DFT results

Within DFT (PBEsol), the (100) surface of Ga2Te5 [I4/m] (3.9 Å film) is found to have an electron work function of 5.52 eV.

Within DFT-LDA, neutral V(B) (next to 3 N and 1 P) in B2NP [R3m] (pure-element reservoirs, 28-atom supercell) is found to have a defect formation enthalpy ΔHf of 0.83 eV.